Calculated properties

HCOOH(ads) → HCOO(ads) + H(ads) on acetylacetonate-covered Rh(111) (1.9 ligands/nm²), 1.57 nm² cell, acac: acetylacetonate by harmonic transition-state theory on rev-vdW-DF2 (remark: this method missed its lab check on clean surfaces' barriers; any barrier to entering the layer is left out) => log10 of the unblocked reaction probability per gas-surface encounter at 300 °C (no blocking by the layer) 0.0
reaction MoO2(acac)2* → MoO2(CH3C(O)CC(CH3)O)(acac)* + H* on Mo(110) precovered with 24.0 B per nm², 1.75 nm² cell, acac: acetylacetonate by harmonic transition-state theory on RPBE//rev-vdW-DF2 (remark: the barrier may be too high, as the path starts above the reactants' lowest state; the search may have missed a lower arrangement of the layer; may be too fast, as any rise to the separated fragments isn't counted) => log10 γ at 300 °C, γ = reaction probability per gas-surface collision -13.9
the reaction WO2Cl2* → WOCl2* + O* on Si-terminated tetragonal WSi2(112) precovered with 14.5 Si per nm², 1.24 nm² cell by harmonic transition-state theory on rev-vdW-DF2 (remark: this method missed its lab check on clean surfaces' barriers; the saddle has no imaginary mode on a rigid slab; the search may have missed a lower arrangement of the layer; the saddle is mainly another motion than the bond's breaking; may be too fast, as any rise to the separated fragments isn't counted) => log10 γ at 300 °C, γ = reaction probability per gas-surface collision 0.0
the reaction Ru(Me-amd)2(CO)2* → Ru(Me-amd)2(CO)* + CO* on Ru(10-15) precovered with 5.9 NH per nm², 1.69 nm² cell, Me-amd: N,N'-dimethylacetamidinate by harmonic transition-state theory on rev-vdW-DF2 (remark: this method missed its lab check on clean surfaces' barriers; the layer rearranges into a higher form than its reference, and a lower one may exist; the search may have missed a lower arrangement of the layer; any barrier to entering the layer is left out; may be too fast, as any rise to the separated fragments isn't counted) => log10 of the unblocked reaction probability per gas-surface encounter at 300 °C (no blocking by the layer) 0.0
reaction Ti(N(CH3)2)3(Cp)* → Ti(CH3NCH2)(N(CH3)2)2(Cp)* + H* on Si-terminated C54-TiSi2(111) precovered with 17.6 Ti per nm², lateral cell area: 1.82 nm² by harmonic transition-state theory on rev-vdW-DF2 (remark: this method missed its lab check on clean surfaces' barriers; the program warned about an electronic state; may be too fast, as any rise to the separated fragments isn't counted) => log10 γ at 300 °C, γ = reaction probability per gas-surface collision 0.0
adsorbed Al(CH$_3$)$_2$Cl splitting into adsorbed Al(CH$_3$)Cl and adsorbed CH$_3$ on the Al-terminated (100) facet of RuAl, precovered with 6.5 CH$_3$ nm⁻², lateral cell area: 1.07 nm² by harmonic transition-state theory on optB88-vdW//rev-vdW-DF2 (remark: the same calculation in rev-vdW-DF2 missed its lab check on clean surfaces' barriers; the saddle has no imaginary mode on a rigid slab; the layer rearranges into a higher form than its reference, and a lower one may exist; may be too fast, as any rise to the separated fragments isn't counted) => log10 of the unblocked reaction probability per gas-surface encounter at 300 °C (no blocking by the layer) -14.8
the reaction Ir(hfac)(CO)2* → Ir(hfac)(CO)* + CO* on Ir(111) precovered with 11.2 Al per nm², 1.61 nm² cell, hfac: hexafluoroacetylacetonate by harmonic transition-state theory on optB88-vdW//rev-vdW-DF2 (remark: the same calculation in rev-vdW-DF2 missed its lab check on clean surfaces' barriers; the surface itself rearranges; the search may have missed a lower arrangement of the layer; may be too fast, as any rise to the separated fragments isn't counted) => log10 γ at 300 °C, γ = reaction probability per gas-surface collision 0.0
elementary step Si$_2$Cl$_6$* → 2 SiCl$_3$* on a CoSi(100) slab exposing both Co and Si and precovered with 3.4 CO/nm², lateral cell area: 1.17 nm² by harmonic transition-state theory on RPBE//rev-vdW-DF2 (remark: any barrier to entering the layer is left out; only an estimate, as no saddle converged; may be too fast, as any rise to the separated fragments isn't counted) => log10 of the unblocked reaction probability per gas-surface encounter at 300 °C (no blocking by the layer) -25.2
the reaction Si2Cl6* → SiCl2SiCl3* + Cl* on Si-terminated NbSi2(10-12) precovered with 3.9 CH3O per nm², 1.53 nm² cell by harmonic transition-state theory on RPBE//rev-vdW-DF2 (remark: the layer rearranges into a higher form than its reference, and a lower one may exist; any barrier to entering the layer is left out; may be too fast, as any rise to the separated fragments isn't counted) => log10 of the unblocked reaction probability per gas-surface encounter at 300 °C (no blocking by the layer) -18.8
reaction Si2H6* → 2 SiH3* on Si-terminated tetragonal MoSi2(112) precovered with 3.6 (Cp) per nm², lateral cell area: 1.65 nm² by harmonic transition-state theory on RPBE//rev-vdW-DF2 (remark: the barrier may be too high, as the path starts above the reactants' lowest state; the layer rearranges into a higher form than its reference, and a lower one may exist; the search may have missed a lower arrangement of the layer) => log10 of the unblocked reaction probability per gas-surface encounter at 300 °C (no blocking by the layer) -28.5
fragmentation of surface-bound SiH$_3$CH$_3$ into CH$_3$ and SiH$_3$ adsorbates on Si-terminated CoSi$_2$(111) after preadsorption of 5.4 × 10¹⁴ Co atoms/cm², lateral cell area: 1.12 nm² by harmonic transition-state theory on RPBE//rev-vdW-DF2 (remark: only an estimate, as no saddle converged) => log10 γ at 300 °C, γ = reaction probability per gas-surface collision -2.6
reaction Pt(CH2CHCH2)2* → Pt(CH2CHCH2)* + CH2CHCH2* on Si-terminated PtSi(011) (axes b < a < c) precovered with 3.8 CH2CHCH2 per nm², lateral cell area: 1.58 nm² by harmonic transition-state theory on RPBE//rev-vdW-DF2 (remark: the layer rearranges into a higher form than its reference, and a lower one may exist; any barrier to entering the layer is left out; no saddle, and the path may rise further; may be too fast, as any rise to the separated fragments isn't counted) => log10 of the unblocked reaction probability per gas-surface encounter at 300 °C (no blocking by the layer) -2.9